crystal  symmetry  case  theory  remark  electronic density of states near the Fermi level (within about 0.2 eV) [states/eV per atom]
cubic VN  Fm-3m  at the lattice parameters of NbN  MS2  doubtful  1.192